With ωB97M-V//r2SCAN+rVV10, we obtain for the reaction O-H* + MoF6 → O-MoF5* + HF (with that O pulled off the surface in the product's settled form) on amorphous InGaZnO4 with 6.9 OH/nm² (cell footprint 1.16 nm²) (remark: not checked against measurements; one patch of a glass that a learned potential made; the slab has a lower form) a reaction energy (from the separated reactants to the separated products, with the surface annealed) of -1.18 eV.

Calculations on RuO4 adsorbed on a full inhibitor layer of hexafluoroacetylacetone (enol) (bound by Hhfac → C5HO2F6* + ½ H2; 2.8 per nm²), less one molecule per cell, on bare (100) face of TiN (cell footprint 1.78 nm²) with r2SCAN+rVV10 (remark: not checked against measurements; its electronic state is in doubt) yield a molecular adsorption energy (negative if bound) of -7.70 eV.

With rev-vdW-DF2//r2SCAN+rVV10, we obtain for the reaction HfCp2Cl2 → C10H9Cl2Hf* + H* (by C-H scission; HfCp2Cl2 = dichlorobis(cyclopentadienyl)hafnium) on clean (0001) surface of cobalt (cell footprint 0.84 nm²) (remark: not checked against measurements) a reaction energy (from the separated reactants to the adsorbed products, with the surface annealed) of -1.66 eV.

With optB88-vdW//r2SCAN+rVV10, we obtain for tetrakis(dimethylamido)hafnium adsorbed on a full inhibitor layer of phenylphosphonic acid (bound by PhPO3H2 → PC6H6O3* + ½ H2; 2.0 per nm²) on bare W(110) (1.48 nm² cell) (remark: not checked against measurements) a molecular adsorption energy (negative if bound) of -1.12 eV.

With transition-state theory on HSE06-D3(BJ)//r2SCAN+rVV10, we obtain for the reaction Ru(Et-chd)* + H2 → RuH(Et-chd·H)* on amorphous Ta2O5 with 4.7 OH per nm², carrying the product of Ru(PhEt)(Et-chd) → RuC8H12* + C8H10* (and then C8H10 leaves to the gas) (1.27 nm² surface unit cell, gas-phase pressure of 10 Pa) (remark: not checked against measurements; a barrierless path may exist; a lower path may exist; includes a rearrangement of the surface; one patch of a glass that a learned potential made; the path runs on past a lower product; the precursor's own reaction is doubtful; the product can fall back, so it assumes a further step that takes 1 s; the slab has a lower form; with estimated vibrations) a log10 of the net rate per site in s⁻¹, ignoring competing reactions (150 °C) of -17.1, a log10 of the net rate per site in s⁻¹, ignoring competing reactions (250 °C) of -16.0, a log10 of the net rate per site in s⁻¹, ignoring competing reactions (350 °C) of -15.3 and a log10 of the net rate per site in s⁻¹, ignoring competing reactions (450 °C) of -14.7.

Calculations on tricarbonyl(trimethylenemethane)ruthenium adsorbed on a full inhibitor layer of benzoic acid (bound by PhCOOH + OH* → C7H5O2* + H2O; 3.4 per nm²) on amorphous SiO2 with 4.1 OH/nm² (cell footprint 1.45 nm²) with ωB97M-V//r2SCAN+rVV10 (remark: not checked against measurements; one patch of a glass that a learned potential made; the slab has a lower form) yield a molecular adsorption energy (negative if bound) of -0.70 eV.

Calculations on H2 adsorbed on a full inhibitor layer of aniline (bound by aniline + OH* → C6H6N* + H2O; 3.8 per nm²) on disordered RuO2 layer on Ru(0001), with 3.8 OH per nm² (a model of ruthenium's native oxide) (1.57 nm² cell) with rev-vdW-DF2//r2SCAN+rVV10 (remark: r2SCAN+rVV10 missed its lab check on layers' densities and losses; its electronic state is in doubt; one patch of a glass that a learned potential made) yield a molecular adsorption energy (negative if bound) of -0.05 eV.

Calculations on the reaction Ru(cymene)(chd·H)* + H2 → Ru(chd·H)(H2)* + cymene (with further changes of bonds) on Si(100)-(2×1), with one H on each dimer atom, carrying the product of Si-H* + Ru(cymene)(chd) → Si-Ru(cymene)(chd·H)* (1.18 nm² cell, gas at 10 Pa) with transition-state theory on HSE06-D3(BJ)//r2SCAN+rVV10 (remark: not checked against measurements; a lower path may exist; other bonds change too; the precursor's own reaction is doubtful; with estimated vibrations) yield a log10 of the net rate per site in s⁻¹, ignoring competing reactions (150 °C) of -10.1, a log10 of the net rate per site in s⁻¹, ignoring competing reactions (250 °C) of -7.4, a log10 of the net rate per site in s⁻¹, ignoring competing reactions (350 °C) of -5.5 and a log10 of the net rate per site in s⁻¹, ignoring competing reactions (450 °C) of -4.2.

Calculations on the reaction HfCl4 → HfCl3* + Cl* at a full inhibitor layer of (dimethylamino)dimethyl(3,3,3-trifluoropropyl)silane (bound by SiMe2(C2H4CF3)(NMe2) → SiC7H15NF3* + ½ H2; 1.9 per nm²), less one molecule per cell, on clean (0001) surface of ruthenium (1.57 nm² surface unit cell, gas-phase pressure of 10 Pa) with transition-state theory on optB88-vdW//r2SCAN+rVV10 (remark: not checked against measurements; an unconfirmed saddle; the inhibitors move aside, over an unknown barrier; with estimated vibrations) yield a Arrhenius activation energy of the reaction from the adsorbed state (250 °C) of 0.42 eV, a log10 of the rate constant of the reaction from the adsorbed state in s⁻¹ (250 °C) of 9.0, a log10 of the reverse rate constant in s⁻¹ (250 °C) of 9.6 and a log10 of the forward rate per site in s⁻¹, ignoring the reverse reaction (250 °C) of 4.1.

With transition-state theory on r2SCAN+rVV10, we obtain for the reaction [C6H5N]H* + Ru(EtCp)2 → [C6H5N]Ru(EtCp)* + EtCpH (Ru(EtCp)2 = bis(ethylcyclopentadienyl)ruthenium) at a full inhibitor layer of aniline (bound by aniline → C6H6N* + ½ H2; 3.9 per nm²) on Mo(110) with a (2×1) overlayer of 0.5 ML O in threefold hollow sites (1.82 nm² surface unit cell, gas-phase pressure of 10 Pa) (remark: not checked against measurements; from a constrained structure, not a true saddle; the final products' energy is unknown; with estimated vibrations) a log10 of the net rate per site in s⁻¹, ignoring competing reactions (150 °C) of -63.0, a log10 of the net rate per site in s⁻¹, ignoring competing reactions (250 °C) of -51.2 and a log10 of the net rate per site in s⁻¹, ignoring competing reactions (350 °C) of -43.1.

Calculations on tricarbonyl(trimethylenemethane)ruthenium adsorbed on a full inhibitor layer of 1,2-ethanedithiol (bound by ethanedithiol + NH2* → C2H5S2* + NH3; 3.4 per nm²) on amorphous Si3N4 with 4.3 NH2 and 4.3 NH per nm² (1.16 nm² cell, gas at 10 Pa) with transition-state theory on rev-vdW-DF2//r2SCAN+rVV10 (remark: not checked against measurements; one patch of a glass that a learned potential made; the reference layer relaxed to a lower form; the slab has a lower form; with estimated vibrations) yield a log10 of the equilibrium fractional coverage by the intact molecule, ignoring reactions (250 °C) of -10.0.

Calculations on the reaction HfCl4 → HfCl3* + Cl* at a full inhibitor layer of butyl(dimethylamino)dimethylsilane (bound by SiMe2(nBu)(NMe2) + H* → SiC6H15* + C2H7N; 2.5 per nm²) on amorphous HfO2 with 6.7 OH/nm² (cell footprint 1.19 nm²) with ωB97M-V//r2SCAN+rVV10 (remark: not checked against measurements; one patch of a glass that a learned potential made; the top may be a constrained point on the way into the layer; the top of the way in, as none of the reaction's own was located) yield a transition-state energy (relative to the separated reactants) of 0.65 eV and a shift of the transition-state energy by the inhibitor (inhibited less uninhibited surface, each at its best site) of 3.20 eV.

Calculations on the reaction MoCl5 → MoCl4* + Cl* at a full inhibitor layer of butanethiol (bound by BuSH → C4H9S* + ½ H2; 6.5 per nm²) on bare (110) face of NiAl (0.92 nm² surface unit cell, gas-phase pressure of 10 Pa) with transition-state theory on rev-vdW-DF2//r2SCAN+rVV10 (remark: not checked against measurements; a higher saddle may lie on the way; a surface atom is drawn up, over an unknown barrier; an unconfirmed saddle; the adsorbed precursor is ionized, so this holds only at about one per cell; the inhibitors move aside, over an unknown barrier; the product can fall back, so it assumes a further step that takes 1 s; with estimated vibrations) yield a log10 of the net rate per site in s⁻¹, ignoring competing reactions (250 °C) of -22.2, a log10 of the net rate per site in s⁻¹, ignoring competing reactions (400 °C) of -20.4 and a log10 of the net rate per site in s⁻¹, ignoring competing reactions (550 °C) of -19.2.

Calculations on the reaction Ge-H* + MoF6 → Ge-F* + MoHF5 on Ge(100)-2×1:H, with a single H on every dimer atom (1.28 nm² surface unit cell, gas-phase pressure of 10 Pa) with transition-state theory on HSE06-D3(BJ)//r2SCAN+rVV10 (remark: r2SCAN+rVV10 missed its lab check on sticking probabilities; a higher saddle may lie on the way; the path was followed in a higher electronic state) yield a log10 of the reverse rate constant in s⁻¹ (250 °C) of 9.4 and a log10 of the reaction probability per collision (250 °C) of -7.7.

With optB88-vdW//r2SCAN+rVV10, we obtain for the reaction Ru(dmbd)(CO)2* + H2 → Ru(dmbd)(CO)2(H2) (which leaves the surface) on amorphous MoO3 with 4.1 OH per nm² (a model of molybdenum's native oxide), carrying the product of Ru(dmbd)(CO)3 → Ru(dmbd)(CO)2* + CO (1.46 nm² cell) (remark: not checked against measurements; one patch of a glass that a learned potential made; the precursor's own reaction is doubtful) a reaction energy (from the separated reactants to the separated products) of 1.61 eV.

Calculations on the reaction SiH3(NSi2H6) → SiH3* + NSi2H6* at a full inhibitor layer of aniline (bound by aniline → C6H6N* + ½ H2; 5.4 per nm²), less one molecule per cell, on clean (111) surface of copper (1.48 nm² surface unit cell, gas-phase pressure of 10 Pa) with transition-state theory on optB88-vdW//r2SCAN+rVV10 (remark: not checked against measurements; includes a rearrangement of the surface; other bonds change too; the inhibitors move aside, over an unknown barrier; the product can fall back, so it assumes a further step that takes 1 s; with estimated vibrations) yield a log10 of the net rate per site in s⁻¹, ignoring competing reactions (150 °C) of -21.7, a log10 of the net rate per site in s⁻¹, ignoring competing reactions (250 °C) of -20.4 and a log10 of the net rate per site in s⁻¹, ignoring competing reactions (350 °C) of -19.6.

Calculations on tetrakis(ethylmethylamido)hafnium adsorbed on amorphous Al2O3 with 7.2 F per nm² (2.22 nm² cell) with ωB97M-V//r2SCAN+rVV10 (remark: not checked against measurements; includes a rearrangement of the surface; one patch of a glass that a learned potential made; the slab has a lower form) yield a molecular adsorption energy (negative if bound) of -3.37 eV.

With r2SCAN+rVV10, we obtain for the reaction Ru(EtCp)2 → C14H17Ru* + H* (by C-H scission, on the surface's metal atoms; Ru(EtCp)2 = bis(ethylcyclopentadienyl)ruthenium) at a full inhibitor layer of (dimethylamino)trimethylsilane (bound by SiMe3(NMe2) → SiC5H14N* + ½ H2; 2.0 per nm²), less one molecule per cell, on bare tetragonal W2N(001) in the β-Mo2N structure (cell footprint 1.46 nm²) (remark: an unconfirmed saddle; its electronic state is in doubt; the slab has a lower form) a Bader charge of the reacting W atom at the transition state of 1.12 e, a Bader charge of the reacting C atom at the transition state of -0.22 e and a Bader charge of the reacting H atom at the transition state of -0.14 e.

Calculations on the reaction Ru(cymene)(chd·H)* + H2 → RuH(cymene)* + chd·H2 on Ru(cymene)(chd)-dosed a-TiO2, 4.1 OH/nm², i.e. O-H* + Ru(cymene)(chd) → O-Ru(cymene)(chd·H)* (1.46 nm² surface unit cell, gas-phase pressure of 10 Pa) with transition-state theory on HSE06-D3(BJ)//r2SCAN+rVV10 (remark: not checked against measurements; a lower path may exist; an approximate top, which may be no true saddle; one patch of a glass that a learned potential made) yield a Arrhenius activation energy of the reaction from the adsorbed state (250 °C) of 0.96 eV, a log10 of the rate constant of the reaction from the adsorbed state in s⁻¹ (250 °C) of 1.3, a log10 of the reverse rate constant in s⁻¹ (250 °C) of 5.8 and a log10 of the reaction probability per collision (250 °C) of -11.6.

With r2SCAN+rVV10, we obtain for the reaction Hf(NMe2)4 → Hf(NMe2)3* + NMe2* (Hf(NMe2)4 = tetrakis(dimethylamido)hafnium) on clean (111) surface of rhodium (cell footprint 0.99 nm²) (remark: this method missed its lab check on barriers; crowded by its periodic images; r2SCAN+rVV10's magnetism here may be an artefact) an activation barrier (from the adsorbed state) of 0.83 eV and a transition-state energy (relative to the separated reactants) of -3.24 eV.

Calculations on MoO2Cl2 adsorbed on a full inhibitor layer of acetic acid (bound by AcOH → C2H3O2* + ½ H2; 7.2 per nm²), less one molecule per cell, on clean (111) surface of platinum (cell footprint 1.67 nm²) with transition-state theory on rev-vdW-DF2//r2SCAN+rVV10 (remark: not checked against measurements; with estimated vibrations) yield a Arrhenius activation energy of molecular desorption (400 °C) of 0.45 eV, a log10 of the rate constant of molecular desorption in s⁻¹ (250 °C) of 12.1 and a log10 of the rate constant of molecular desorption in s⁻¹ (400 °C) of 13.1.

With transition-state theory on r2SCAN+rVV10, we obtain for bis(cyclopentadienyl)ruthenium adsorbed on bare Ir(111) (1.02 nm² cell, gas at 10 Pa) (remark: crowded by its periodic images; the adsorbed molecule has a nearly broken bond) a log10 of the equilibrium fractional coverage by the intact molecule, ignoring reactions (250 °C) of 0.0.

Calculations on the reaction O-H* + Ru(tmm)(CO)3 → O-Ru(CO)3(tmm·H)* (Ru(tmm)(CO)3 = tricarbonyl(trimethylenemethane)ruthenium) at a full inhibitor layer of ethanol (bound by EtOH + OH* → C2H5O* + H2O; 5.7 per nm²), less one molecule per cell, on wz-CoO(0001) with 5.7 bridging OH nm⁻², as a model of the native oxide on cobalt (cell footprint 1.40 nm²) with HSE06-D3(BJ)//r2SCAN+rVV10 (remark: not checked against measurements; a higher saddle may lie on the way; from a constrained structure, not a true saddle; the constraint may raise the top) yield a transition-state energy (relative to the separated reactants) of 2.80 eV, an activation barrier (from the adsorbed state) of 3.22 eV and a shift of the transition-state energy by the inhibitor (inhibited less uninhibited surface, each at its best site) of 2.43 eV.

Calculations on the reaction Mo(PhEt)2 → C16H19Mo* + H* (by C-H scission; Mo(PhEt)2 = bis(ethylbenzene)molybdenum) on bare C54-TiSi2(001) (1.57 nm² cell) with RPBE//r2SCAN+rVV10 (remark: r2SCAN+rVV10 missed its lab check on barriers; a higher saddle may lie on the way; a structure isn't fully relaxed; crowded by its periodic images; the slab has a lower form) yield a transition-state energy (relative to the separated reactants) of -0.32 eV.